| Formula | Space group | Functional | Remark | Result |
|---|---|---|---|---|
| Ca2Ni3 | R-3m, #166 | DFT-r2SCAN | - | modulus of elasticity in shear 21 GPa; elastic modulus 54 GPa |
| PbZn6Pd7F42 | P1, #1 | r2SCAN0 | the magnetic order is undecided | total magnetic moment per atom 0.0 μ_B/atom |
| KC2HO2N10·H2O | P21/c, #14 | DFT-r2SCAN | - | modulus of elasticity in shear 8 GPa; elastic modulus 21 GPa |
| Ba3Rh2O9 | P63/mmc, #194 | DFT-r2SCAN | - | total magnetic moment per atom 0.0 μ_B/atom |
| V6Ni16Si7 | Fm-3m, #225 | DFT-r2SCAN | - | calculated density 7.20 g/cm3; E_hull (compound itself excluded from the hull) -19 meV per atom; cohesive energy (E_coh) 5.16 eV/atom; DOS at the Fermi level 0.64 per eV per atom |
| Mg4MnTaN6 | Cm, #8 | DFT-r2SCAN | - | calculated density 4.63 g/cm3; E_hull (compound itself excluded from the hull) 101 meV per atom; cohesive energy (E_coh) 4.87 eV/atom |
| Tl2Zr8N7 | P-3m1, #164 | r2SCAN+rVV10 | - | total magnetic moment per atom 0.0 μ_B/atom |
| Ga2ZrO5 | Cmcm, #63 | DFT-r2SCAN | - | calculated density 5.32 g/cm3; E_hull (compound itself excluded from the hull) 97 meV per atom; cohesive energy (E_coh) 5.77 eV/atom |